DFT results

## gaseous aluminium trifluoride (AlF3), F atom (bonded to Al; one of 3 alike), isolated gas-phase molecule
all-electron r²SCAN ΔSCF on r²SCAN+rVV10 geometries results
remark: its lab check passed, but lacked some of these elements
F 1s BE shift (reference: F attached to H in HF vapor): -1.18 eV

## 4H-silicon carbide, Si-Si pair (Si<sub>C</sub>–Si<sub>C</sub>), 4H polytype, charge state 0, point group Cs
PBEsol at r²SCAN's lattice results
mean Si–Si distance (defect Si to 4 neighbours): 2.158 Å

## gallium(III) nitride (GaN), Fe-S pair (Fe<sub>Ga</sub>–S<sub>N</sub>), charge 0, spin 2, about Cs symmetry, nucleus: N with 4 Ga at 1.96 to 1.97 Å, 2.8 Å from the atom with the most spin
DD-PBE0 on HSE06 geometries results
isotropic hyperfine parameter A<sub>iso</sub> of ¹⁴N: 3.31 MHz
nitrogen-14 anisotropic hyperfine parameter (A∥ − a)/2: 0.44 MHz
¹⁴N quadrupole coupling constant e²qQ/h: 0.15 MHz
spin-up minus spin-down electron count in the atom's Voronoi cell: 0.028 electrons

## clean InAs(110), reaction Si2H6(g) → SiH3* + SiH3* (dissociative adsorption; SiH3 goes to the In atom and SiH3 to the As atom) at two bonded surface atoms (bare In and bare As), 1.57 nm² cell
r²SCAN+rVV10 results
q<sub>B</sub>(reacting As, TS): -0.90 e
q<sub>B</sub>(reacting In, TS): 0.86 e

## V substituting for W in amorphous Ni<sub>55</sub>W<sub>45</sub>, site average
RPBE on r²SCAN geometries results
remark: not checked against measurements; a learned potential made the glass; only 1 site gave a value
substitution energy relative to bulk V and bulk W: -0.29 eV

## amorphous gallium-zinc oxide (1:1 Ga:Zn), O atom (neighbours Ga at 1.82 Å (which has 4 O), Ga at 1.93 Å (5 O), Zn at 1.97 Å (4 O)), pristine, quenched model 6, 1 eV broadening, energies calibrated against the measured ZnO peak
r²SCAN with a full core hole results
remark: such values missed their lab check; a learned potential made the glass
photon energy at which the O K-edge absorption cross section first reaches 0.25 Mb: 532.30 eV
centroid energy of the O K-edge absorption spectrum between 528 and 548 eV: 538.89 eV
X-ray absorption peak energy E<sub>p</sub> (O K edge, 1st of 4 peaks): 534.2 eV
photon energy of O K-edge absorption peak 2 of 4: 536.3 eV
E<sub>peak</sub> (O K-edge absorption, peak 3 of 4): 538.6 eV
energy position of peak 4 of 4 in the O K-edge X-ray absorption near-edge structure: 543.0 eV

## (101) surface of α-cristobalite SiO<sub>2</sub> with 4.9 Q³ silanols/nm², band of the O-H stretch of OH bonded to Hf and Si (one mode per cell) at the reacting site after the step O-HfCl3* + MeNH2 → O-HfCl2(NHMe)* + HCl (earlier: HfCl4 binds at O-H and loses Cl as HCl), cell area 1.6 nm²
rev-vdW-DF2 results
remark: the product may have lower forms
bond length averaged over the stretching bonds: 0.981 Å

## (-111) facet of monoclinic HfO<sub>2</sub> hydroxylated to 2.3 terminal and 2.3 bridging OH sites per nm², band of the torsion of OH bonded to Hf (mixed with the motion of the slab's own bonds; one mode per cell) at the reacting site before the step O-H* + TaCl5 → O-TaCl4* + HCl, cell area 1.3 nm²
r²SCAN+rVV10 results
remark: such values missed their lab check in r2SCAN+rVV10; less sure, as it couples to atoms that were held
vibrational frequency in the harmonic approximation: 552 cm^-1

## otherwise bare AlAs(110), reaction C2H5* + H* → C2H6(g) (recombinative desorption) at two bonded surface atoms (Al-C2H5 and As-H), 1.36 nm² surface cell
HSE06-D3(BJ)//r²SCAN+rVV10 results
remark: r2SCAN+rVV10 missed its lab check on barriers; a higher saddle may lie on the way
activation barrier: 1.34 eV
reverse barrier height with respect to the products in their adsorbed state: 1.64 eV

## Si–Si bond cleavage in the silicon cluster model Si(SiH<sub>3</sub>)<sub>2</sub>F-SiH<sub>3</sub> by HF<sub>2</sub>⁻ in the presence of NH<sub>4</sub>⁺ in aqueous solution, 3 extra explicit H2O, [preassociated etchant] = 1 M, associative mechanism
ωB97M-V/SMD//B3LYP-D4 results
remark: this method missed its lab check; no saddle was found, so a constrained structure stands in for it
electronic energy change from the isolated reactants to the first TS (silicon–fluorine bond formation and hydrogen transfer): -11.4 kJ mol⁻¹

## entrance-channel complex of the protolysis HfI<sub>4</sub>(g) + CH<sub>3</sub>CH(CH<sub>3</sub>)OH(g) → Hf(CH<sub>3</sub>CH(CH<sub>3</sub>)O)I3(g) + HI(g), singlet state
PW6B95-D3(BJ)//ωB97X-D3(BJ) results
remark: not checked against measurements
H − H(separated reactants) at 298 K: -83.6 kJ mol⁻¹

## In-Ga-Zn oxide (amorphous, 4:2:3 metal atomic ratio), O atom (bonded to 3 In and 1 Zn; 3.03 Å from the defect) at an O vacancy with one H 2.2 Å away (charge -1; as H on metal; the missing O was bonded to 2 In and 2 Ga; the metals nearest to the vacant site are In at 1.5 Å, Zn at 1.7 Å, In at 2.3 Å, Ga at 2.8 Å and Ga at 3.7 Å)
DFT-r2SCAN results
remark: such values missed their lab check; a learned potential made the glass; metals trap two of the electrons, and in HSE06 such forms are almost never as stable as charge +1; the sign means little, as η is near 1
C_Q(¹⁷O): -1.77 MHz
EFG asymmetry parameter η: 0.93

## amorphous In-Zn oxide (In:Zn = 1:1), Zn atom (with a share of the trapped electrons; neighbours O at 1.98 and 1.98 Å; H at 1.67 Å; nearest metal In at 2.57 Å; 1.53 Å from the defect) at an O vacancy with one H 2.0 Å away (charge -1; as H on metal; the missing O was bonded to 3 In and 1 Zn; the metals nearest to the vacant site are Zn at 1.5 Å, In at 2.0 Å, In at 2.3 Å, In at 2.8 Å and In at 3.0 Å)
HSE06 ΔSCF on r²SCAN geometries results
remark: not checked against measurements; a learned potential made the glass; it may ionize in a larger cell; metals trap two of the electrons, and in HSE06 such forms are almost never as stable as charge +1; without the cell's charged background, about 0.2 eV higher per unit of positive charge
Zn 2p chemical shift in binding energy, referenced to the average of all Zn sites in the defect-free film: 0.35 eV

## amorphous In-Ga-Zn oxide (In:Ga:Zn = 1:3:6), O atom (bonded to 2 Ga and 1 Zn; 3.27 Å from the defect) at an O vacancy (charge +2; the missing O was bonded to 1 Ga and 3 Zn; nearest metals Zn at 2.2 Å, Ga at 2.3 Å, Zn at 2.5 Å, Zn at 2.6 Å and Ga at 3.1 Å)
DFT-r2SCAN results
remark: such values missed their lab check; a learned potential made the glass; includes a lasting rearrangement of the glass
C_Q(¹⁷O): 4.49 MHz
EFG asymmetry parameter η: 0.69

## amorphous indium-gallium oxide (1:2 In:Ga), O atom (neighbours Ga at 1.91 Å (which has 4 O), Ga at 1.92 Å (4 O), In at 2.26 Å (5 O); 1.64 Å from the defect) at an O vacancy (charge +2; the missing O was bonded to 3 Ga; nearest metals Ga at 1.9 Å, Ga at 2.1 Å, Ga at 2.4 Å, Ga at 3.1 Å and In at 3.3 Å), broadened by 1 eV, energy scale aligned to the experimental peak of ZnO
LAK with a full core hole on r²SCAN geometries results
remark: not checked against measurements; a learned potential made the glass
peak absorption cross section at the oxygen K edge (1st peak out of 4): 1.51 Mb
X-ray absorption cross-section σ at the 2nd of 4 O K-edge peaks: 0.77 Mb
O K-edge NEXAFS cross section at the 3rd of 4 maxima: 0.36 Mb
σ<sub>peak</sub> (O K-edge, peak 4 of 4): 0.43 Mb

## clean Au(111), band of the symmetric C-H stretch of CH3 bonded to Si (3 modes per cell) at the reacting site after the step SiMe3(NMe2) → SiMe3* + NMe2*, cell area 1.2 nm²
DFT-PBEsol results
remark: the real surface's full reconstruction is left out; the product may have lower forms
bond length averaged over the stretching bonds: 1.106 Å

## lone W adatom on the Al-alloyed Cu(100) surface, with Al in 25% of top-layer sites
transition-state theory on PBEsol with r²SCAN+rVV10's prefactor results
remark: not checked against measurements; the adatom is metastable, as it's lower once it enters or rearranges the surface; functionals disagree on its spin; the added element's arrangement is assumed
jump rate per path along the easiest diffusion direction at 250 °C: 1000 s⁻¹

## C at an interstitial site near the interface between (0001)-oriented 4H-SiC and its Al<sub>2</sub>O<sub>3</sub> overlayer, 4.0 Å inside the a-Al<sub>2</sub>O<sub>3</sub> layer from interface 2, the (000-1) C face of 4H-SiC, (1 Al, 2 O) bonding in the +2 charge state, 5 Al in the -4 charge state
TASK results
remark: one site in one model; includes a wider rearrangement of the stack; the defect moves or rebonds away from this site; not converged with the cell's size; its depth differs with its charge; the same calculation in HSE06 missed its lab check
disproportionation energy U_eff for 2 D^q → D^(q+1) + D^(q−1), q = -3: 0.58 eV

## ZrC in Fm-3m, Rh migration by the vacancy mechanism, on C's site, paired with a vacancy of C, rich limits set by the pure elements or spontaneous vacancies, ignoring other compounds
optB86b-vdW on r²SCAN geometries results
remark: the same calculation in r2SCAN missed its lab check; diffusion in real samples may be far faster
E<sub>a</sub> for diffusion, equilibrium c<sub>v</sub>, Zr-rich: 2.39 eV
E<sub>a</sub> for diffusion, equilibrium c<sub>v</sub>, C-rich: 3.58 eV

## cubic indium(III) phosphide (InP) in F-43m, cubic, brittle cleavage parallel to the (111) crystallographic plane, stepped cleavage, 8.35 × 8.35 Å surface cell, γ = 60°
HSE06 on r²SCAN geometries results
remark: not checked against measurements; may depend on the slab's thickness
relaxed work of separation W<sub>sep</sub> for the lowest-energy structure found with r2SCAN (both surfaces combined): 1.751 J/m2

## amorphous In-Ga-Zn oxide (In:Ga:Zn = 5:1:6), O atom (bonded to 1 In, 1 Ga and 2 Zn; 2.90 Å from the defect) at interstitial H (charge -1; as a hydroxyl; nearest metals Zn at 2.4 Å, Zn at 2.4 Å, Zn at 2.4 Å, Ga at 2.6 Å and In at 2.7 Å)
DFT-r2SCAN results
remark: not checked against measurements; a learned potential made the glass; it may ionize in a larger cell; metals trap two of the electrons, and in HSE06 such forms are almost never as stable as charge +1; includes a lasting rearrangement of the glass; without the cell's charged background, about 0.2 eV higher per unit of positive charge; with the core hole its sign may differ
initial-state ΔBE(O 1s) vs. the O mean in the defect-free film: 0.20 eV
initial-state O 1s core-level shift (CLS) from the same atom's binding energy in the pristine structure: 0.01 eV

## the aqueous oxidation of the Ge-Si bond of GeH2(SiH3)-SiH3 (a cluster model of SiGe) by H2O2 with HCl, 3 further explicit waters, etchant at 1 mol/L, its parts already together, one-step oxidation
ωB97M-V/SMD//B3LYP-D4 results
remark: this method missed its lab check; ωB97M-V's barriers for Ge and SiGe are far above those from measured etch rates
log10 of the per-bond transition state theory rate in s⁻¹ at 25 °C with 1 M preformed etchant complex: -10.3

## MoCl<sub>5</sub> on the fluorinated (111) surface of bixbyite In<sub>2</sub>O<sub>3</sub> carrying 3.4 bridging F atoms per nm², coverage 0.56 per nm², reacted: split into MoOCl4 (with O from the surface, on F and In) and Cl (on In), 1 Mo-Cl bond opened
RPBE-D3//r²SCAN+rVV10 results
remark: not checked against measurements; other products may be lower
adsorption energy of the reacted state relative to the gas-phase molecule (negative if exothermic): -2.85 eV

## organosilicate glass (SiCOH) with one methyl group to three Si (modelled as Si30C10O55H30), reaction Si-O + CH3OH → Si-OCH3 + H-O of one molecule with one Si-O bond, at one 1.62 Å bond picked for a low transition state, with the attacked Si bonded to 4 O, and the leaving O to 2 Si at an angle of 122° to the bond
r²SCAN+rVV10 results
remark: the glass is a bond-switching model
ΔZPE of the pre-reaction complex (vs. free molecule + bare glass): 0.04 eV
zero-point vibrational energy correction to the reaction energy (isolated molecule and bare glass as reactants): 0.07 eV

## amorphous gallium-zinc oxide (5:1 Ga:Zn), Ga atom (bonded to 4 O; 2.59 Å from the defect) at an O vacancy (charge +2; the missing O was bonded to 3 Ga; nearest metals Ga at 1.8 Å, Ga at 2.4 Å, Ga at 2.6 Å, Ga at 2.9 Å and Ga at 3.3 Å)
DFT-r2SCAN results
remark: not checked against measurements; a learned potential made the glass; includes a lasting rearrangement of the glass; without the cell's charged background, about 0.2 eV higher per unit of positive charge; with the core hole its sign may differ
initial-state ΔBE(Ga 1s) vs. the Ga mean in the defect-free film: 0.39 eV
initial-state Ga 1s core-level shift (CLS) from the same atom's binding energy in the pristine structure: 0.04 eV

## monoclinic (P21/c) Hf0.5Zr0.5O2 with Ag on 6.25% of the cation sites and compensating vacancies on 4.69% of the O sites, stress-free, one quasi-random Hf15Zr15Ag2O61 cell
DFT-HSE06 results
remark: not checked against measurements
average high-frequency dielectric constant ε<sub>∞</sub>: 4.35

## hcp-Ru STGB (11-22)[1-100] with S solute, solute coverage of one atom per 0.95 nm²
DFT-r2SCAN results
remark: only its sign was checked against measurements; the host has moments that may be an artifact
Δ(2γ_int) per solute atom in the Rice-Wang model, solute at its most stable site on either fracture surface (negative = embrittling): -4.07 eV
work of separation with solute minus that without, per area (solute at the most stable site of either fracture surface): -0.69 J/m2

## GaN(0001)–Al<sub>2</sub>O<sub>3</sub> interface structure, O atom (bonded to 3 Al at 1.79 to 1.99 Å; 2.6 Å from the defect's centre; 1.6 Å into the amorphous Al2O3 from the interface at the N face (000-1) of GaN) at interstitial H (charge -1; 3.2 Å into the amorphous Al2O3 from the interface at the N face (000-1) of GaN) in a stack
HSE06 ΔSCF results
remark: atoms' shifts narrowly missed their lab check; one small model of the interface; the glass has partly ordered; includes a wider rearrangement of the stack
O 1s CLS vs. the same atom with the defect absent: -0.81 eV

## interstitial H in amorphous In-Mg oxide (In:Mg = 5:1), 145-atom sample no. 3
DFT-r2SCAN results
remark: a learned potential made the glass; not checked against measurements; the RPA puts such levels lower in energy
(+1/-1) transition level below the conduction band minimum (most stable site for each charge state, hydride only for charge -1): -1.46 eV

## MgZn7Se8 in F-43m, Re on Zn's site, an ordered alloy, on the 4b site with 4 Se neighbours at a mean 2.47 Å
DFT-HSE06 results
q<sub>min</sub> (lowest stable charge state): 0.00 e

## a free-standing (001) film of 6 cation layers cut from polar orthorhombic (Pca21) ZrO2, polar axis c, 1×2 cell, with 2 × (OH⁻ added on the positive face and H⁺ added on the negative face), doped with 2 Sc for Zr and 1 O vacancy per 53 Å² cell, dopants in the outermost cation layer at the polarization's negative face
PBEsol on r²SCAN+rVV10 geometries results
remark: not checked against measurements; sensitive to the arrangement of H
ΔE<sub>vac</sub>(doped) − ΔE<sub>vac</sub>(undoped) with ΔE<sub>vac</sub> taken as positive minus negative polar face: 0.04 eV

## non-crystalline InGaZnO<sub>4</sub> formed by cooling at 3 kelvin per picosecond, O atom (neighbours Zn at 1.96 Å (which has 4 O), Zn at 2.02 Å (4 O), Zn at 2.09 Å (4 O), In at 2.20 Å (6 O)), pristine, quenched model 7, 1 eV broadening, energies calibrated against the measured ZnO peak
r²SCAN with half a core hole results
remark: not checked against measurements; a learned potential made the glass
peak absorption cross section at the oxygen K edge (1st peak out of 4): 1.39 Mb
X-ray absorption cross-section σ at the 2nd of 4 O K-edge peaks: 1.03 Mb
O K-edge NEXAFS cross section at the 3rd of 4 maxima: 0.88 Mb
σ<sub>peak</sub> (O K-edge, peak 4 of 4): 0.45 Mb